DFT results

Calculations on ZnPdTi2(110) surface [P4/mmm] (6.8 Å film) with GGA-PBEsol yield a WF of 4.4 eV.